TaNb2CN2 [P3m1, trigonal] / DFT (r2SCAN) / formation energy: -1.04 eV per atom
TaCo2 [I41/amd, tetragonal] / DFT (r2SCAN) (remark: doubtful: it includes the strain energy of another functional's geometry) / formation energy: -0.08 eV per atom
TlAlPAs [Pmm2, orthorhombic] / DFT-PBEsol / formation energy: -0.11 eV per atom
Ir4As4TeS3 [R3] / hybrid DFT (HSE06) / formation energy: -0.70 eV per atom
Na2Ge2Se5 [P21/c, monoclinic] / DFT (r2SCAN) / formation energy: -0.69 eV per atom
ordered ZnS0.2Te0.8 [R-3m, rhombohedral] / DFT (r2SCAN) / formation energy: -0.27 eV per atom
Hf3VCo4 [P4/mmm, tetragonal] / DFT (r2SCAN) (remark: doubtful) / formation energy: -0.32 eV per atom
MgSc2HfO6 [R3, rhombohedral] / MACE-MPA-0 (machine-learned potential) / formation energy: -3.50 eV per atom
Au4Ag4Ge [I4/mmm, tetragonal] / hybrid DFT (HSE06) / formation energy: 0.01 eV per atom
NaCdI3 [R-3, rhombohedral] / DFT-PBEsol / formation energy: -0.99 eV per atom
Au2CuSn4 [C2/m, monoclinic] / WC (remark: doubtful: it includes the strain energy of another functional's geometry) / formation energy: -0.07 eV per atom
PbSb2O6 [P-31m] / rSCAN (remark: doubtful: it includes the strain energy of another functional's geometry) / formation energy: -1.64 eV per atom
Zn2Cd3Hg3Se2Te6 [P1, triclinic] / hybrid DFT (HSE06) / formation energy: -0.49 eV per atom
ZrMoNi2Si4 [P4mm] / DFT (r2SCAN) / formation energy: -0.54 eV per atom
CaAsO3 [R-3, rhombohedral] / PBEsol+D3(BJ) (remark: doubtful: it includes the strain energy of another functional's geometry) / formation energy: -2.04 eV per atom
Mn2CuAl5 [Amm2, orthorhombic] / AM05 (remark: doubtful: it includes the strain energy of another functional's geometry) / formation energy: -0.17 eV per atom